Within r²SCAN, 3R-tantalum disulphide (R3m) is found to have a calculated energy gap of 0.00 eV.